First-principles data

TlCuZnS2 [I-4m2] by DFT (r2SCAN) => high-frequency dielectric constant ε∞ 8.41
LaCuZnAsP [P3m1] by DFT (r2SCAN) => high-frequency dielectric constant ε∞ 16.07, lowest optical phonon frequency at Γ 65 cm⁻¹, highest phonon frequency at Γ with the non-analytical term correction 329 cm⁻¹
CaZrF6 [P42/m] by DFT (r2SCAN) => high-frequency dielectric constant ε∞ 2.43, lowest optical phonon frequency at Γ 77 cm⁻¹, highest phonon frequency at Γ with the non-analytical term correction 640 cm⁻¹, average polar-mode frequency ⟨ω⟩ 104 cm⁻¹
Cs2NaTa(O2)4 [I-42m] by DFT (r2SCAN) => high-frequency dielectric constant ε∞ 2.71, lowest optical phonon frequency at Γ -39 cm⁻¹, highest phonon frequency at Γ with the non-analytical term correction 896 cm⁻¹
PaBO4 [I41/amd] by DFT (r2SCAN) => high-frequency dielectric constant ε∞ 5.05, frequency of the lowest-lying optical mode 124 cm⁻¹, highest phonon frequency at Γ with the non-analytical term correction 1055 cm⁻¹, negative-permittivity bandwidth in the 770–1250 cm⁻¹ range 101 cm⁻¹
RbAg7S4 [P4/n] by DFT (r2SCAN) => high-frequency dielectric constant ε∞ 7.62, lowest optical phonon frequency at Γ 15 cm⁻¹, highest phonon frequency at Γ with the non-analytical term correction 300 cm⁻¹
Ge2TeI2 [R-3m] by DFT (r2SCAN) => high-frequency dielectric constant ε∞ 13.64
CaMg5Sb4 [I-4m2] by DFT (r2SCAN) => high-frequency dielectric constant ε∞ 9.85